DFT results

Formula	Symmetry	System	Theory	Remark	Result	lab value
C$_2$H$_3$AuClN	P2$_1$/m	pressurized to 1.5 GPa	rVV10	without LO-TO splitting	maximum zone-center phonon frequency (no LO-TO splitting) 3033 cm^-1	-
Co$_2$NpGe$_2$	I4/mmm	-	HSE06	-	spin polarization near the Fermi level 44.96 %; maximum atom-resolved spin moment 3.419 Bohr magnetons	-
GaAl5SbAs5	Pmm2	-	r2SCAN	-	electron effective mass 0.30 m_0	-
U$_3$Si	I4/mcm	ε$_{biax}$ = +2.4% in the (100) plane, all other strains zero	HSE06	doubtful: the average over energy may be far from the value at the Fermi level itself, and can even change the other way	average DOS within approximately ±0.2 eV of the Fermi level 1.030 states/eV per atom	-
CdAsP	R3m	-	PBEsol	-	incompressibility 50 GPa	-
TiCoPtAl	Pmma	+0.75% uniaxial strain along [010]	vdW-DF-C09	-	average DOS within approximately ±0.2 eV of the Fermi level 0.690 states/eV per atom	-
Cu$_2$YMg	P6$_3$/mmc	-	r2SCAN	-	mean atomic volume 18.5 A^3/atom	-
Pd$_5$CrTe	P4/mmm	-	r2SCAN	-	lattice parameter along the a axis 3.977 angstrom; lattice constant c 7.483 angstrom; mass per unit volume 9.984 g/cc; mean nearest-neighbour distance 2.710 angstrom; shortest center-to-vertex distance in the Te coordination polyhedron 2.683 angstrom; maximum distance from Te to its first-shell neighbors 2.683 angstrom	-
hcp Ru	-	+0.8% biaxial strain parallel to (0001)	sX-LDA	-	computed band-gap energy 0.00 eV	unstrained Ru (hexagonal, P63/mmc): band gap = 0 eV (a metal, no gap)
Cd$_2$Ag$_2$ScLaAs$_4$	P3m1	-	HSE06	-	computed smallest direct gap 1.020 eV	-
KRb2Ag3O6	C2/m	C2/m order with 33% unlike pairs	HSE06	-	mass per unit volume 5.068 g/cc; mean nearest-neighbour distance 2.231 angstrom; lattice parameter along the a axis 9.719 angstrom; lattice constant b 11.99 angstrom; lattice constant c 8.189 angstrom; lattice parameter β (conventional cell) 120.1 °	-
Cr$_2$Sc$_2$CSi$_2$	C2/m	pressurized to 8 GPa	PBEsol	-	mean atomic volume 13.3 A^3/atom	-
La3Al15Ti5O37	Cc	-	HISS	-	computed smallest direct gap 3.937 eV	-
C$_6$H$_{10}$Se$_6$	C2	pressurized to 6 GPa	optB88-vdW	-	computed smallest direct gap 1.058 eV	-
SnPb$_2$SrTe$_3$S	Pm	+2% [100] uniaxial strain	r2SCAN	doubtful	harmonic mean of the directional hole effective masses 0.160 m_0	-
Ni$_3$Pd$_3$Fe$_2$	Pm	-0.75% biaxial strain parallel to (001)	PBEsol	-	magnetic moment 1.04 μB/atom	-